First-principles data

When TaCoAl5 in P4/mmm is calculated with PET-OMat-S (machine-learned potential), the K0 is 118 GPa.
We ran DFT (PBEsol) on the Ta-Rh-Pb compound TaRhPb in #216 and found that its lowest ω_opt(Γ) (< 0 if imaginary) is 139.1 1/cm, its relative permittivity εr (electronic contribution, averaged over directions) is 21.89, its static refractive index n(0) averaged over directions is 4.679 and its refractive index difference ne − no is 0.000.
When the cesium lithium zinc selenide CsLiZnSe₂ in #119 is calculated with DFT (PBEsol), the lowest ω_opt(Γ) (< 0 if imaginary) is 59.16 1/cm, the relative permittivity εr (electronic contribution, averaged over directions) is 5.391 and the static refractive index n(0) averaged over directions is 2.322.
We ran DFT (PBEsol) on the Nb-Zn compound Nb₂Zn in #140 and found that its DOS near EF (about ±0.2 eV) is 0.787 states/eV per atom, its GH is 89.03 GPa, its E_Hill is 228.6 GPa, its C11 is 261.2 GPa, its C12 is 137.9 GPa and its C13 is 130.2 GPa.
When NaRa2O6I in Fm-3m is calculated with r2SCAN meta-GGA, the average volume per atom is 15.3 Å³/atom.
We ran HSE06 hybrid DFT on Na₂O₄SiSr in #121 and found that its theoretical energy gap is 5.59 eV.
When Al₂Bi₃In₃P₂ in #160 (lattice fixed to that of In₃Al₂P₂Sb₃) is calculated with HISS, the DOS near EF (about ±0.2 eV) is 0.029 states/eV per atom.
We ran r2SCAN meta-GGA on the Mg-Cu-In compound MgCuIn in #216 and found that its DOS near EF (about ±0.2 eV) is 0.381 states/eV per atom, its average vF is 11.16 10⁵ m/s, its GH is 27.52 GPa, its E_Hill is 72.21 GPa, its C11 is 104.6 GPa and its C12 is 43.56 GPa.
We ran r2SCAN meta-GGA on the W-Li compound W₃Li₂ in #139 and found that its average volume per atom is 15.9 Å³/atom.
When the molybdenum cadmium indium fluoride MoCdInF₆ in #149 is calculated with HSE06 hybrid DFT, the theoretical energy gap is 3.06 eV.
When the Pd-In-Al compound Pd₂InAl in #123 is calculated with r2SCAN meta-GGA, the ρph(300 K) in the ab plane is 8.310 uOhm cm, the ρc (phonon-limited, 300 K) is 9.353 uOhm cm, the electron-phonon coupling parameter is 0.391 and the 300 K electron mean free path is 12.42 nm.
We ran DFT (PBEsol) on BaSrAu4 in P6/mmm and found that its enthalpy of formation is -0.68 eV per atom.
We ran DFT (PBEsol) on GdO₁₂Sc₅Te in #1 and found that its electron effective mass is 1.60 m0.
When AsClS in #11 is calculated with vdW-DF3-opt1, the average volume per atom is 22.7 Å³/atom.
We ran r2SCAN meta-GGA on AlAsO₄ in #216 and found that its electron effective mass is 0.52 m0.
We ran DFT (PBEsol) on the calcium aluminum selenide CaAl₂Se₄ in #97 and found that its static dielectric constant is 13.9.